First-principles data

DFT (r2SCAN) predicts that the radium scandium protactinium oxide Ra2ScPaO6 (Fm-3m, No. 225) has an average net Bader charge per Ra atom of 1.61 e, an average net Bader charge per Sc atom of 2.11 e, an average net Bader charge per Pa atom of 2.86 e and an average net Bader charge per O atom of -1.37 e.

hybrid DFT (HSE06) gives C2H2BNF4 (P2_1, No. 4) a computed minimum vertical gap between the valence and conduction bands of 7.97 eV and a bandgap calculated with spin–orbit coupling (SOC) of 7.92 eV.